{"formula": "Al₆Ag₆WMoTi₂", "sg": "Fmmm, No. 69", "case": "-1.2% uniaxial strain along [010]", "xc": "PBEsol", "cell volume per atom [Å³/atom]": 15.8}
{"formula": "HfTa₂S₂Se₄", "sg": "P3m1, No. 156", "xc": "OFR2", "reflectance at 589 nm [%]": 24.74, "real part of the complex refractive index at 589 nm": 2.892, "extinction coefficient at 589 nm": 0.471, "real part of the complex refractive index at 193 nm": 2.100, "extinction coefficient at 193 nm": 1.985}
{"formula": "ReCaF₆", "sg": "R-3, No. 148", "case": "-0.8% uniaxial strain along [0001]", "xc": "PBEsol", "remark": "doubtful: the cell may not be fully relaxed", "cell volume per atom [Å³/atom]": 17.5}
{"formula": "NiPt₂Si₃", "sg": "R3m, No. 160", "xc": "r²SCAN+rVV10", "calculated VBM–CBM gap [eV]": 0.00}
{"formula": "ZrRhPdAg", "sg": "Pmmm", "xc": "r2SCAN", "enthalpy of formation [eV atom⁻¹]": -0.59}
{"formula": "Zr₂Hf₂S₅Se₃", "sg": "Pm, No. 6", "case": "+3% shear strain between [100] and [010]", "xc": "rev-vdW-DF2", "conduction-band effective mass [mₑ]": 0.41}
{"formula": "4Hc-TaSe2", "sg": "P63mc", "case": "+1% biaxial strain in the (0001) plane, other dimensions held", "xc": "r²SCAN+D3(BJ)", "DOS near EF (about ±0.4 eV) [states/eV per atom]": 0.646, "energy difference ΔE with respect to the unstrained lattice [meV atom⁻¹]": 3.051, "average in-plane normal stress (+ tensile, − compressive) [GPa]": 2.188}
{"formula": "HgZn4S3Se2", "sg": "Imm2", "xc": "r2SCAN", "cell volume per atom [Å³/atom]": 22.0}
{"formula": "Cu6InSn", "sg": "P-6m2", "case": "-0.75% biaxial strain in the (0001) plane", "xc": "optPBE-vdW", "cell volume per atom [Å³/atom]": 14.7}
{"formula": "NiSeTe", "sg": "P2₁3, No. 198", "xc": "r2SCAN", "remark": "doubtful: the k-mesh, or the interpolation on it, may be too coarse", "average nearest-neighbor distance [Å]": 2.541, "minimum first-shell coordination distance d_min of Ni [Å]": 2.514, "maximum first-shell bond length around nickel [Å]": 2.596}
{"formula": "ZrCa₂O₂Se₂", "sg": "I4/mmm, No. 139", "xc": "HSE06", "enthalpy of formation [eV atom⁻¹]": -2.62}
{"formula": "ZnBeTe₂", "sg": "Pm, No. 6", "case": "Pm order with 58% unlike pairs", "xc": "HSE06", "remark": "doubtful: it includes the strain energy of another functional's geometry", "ΔE relative to the Pna21 configuration [meV atom⁻¹]": 11.17}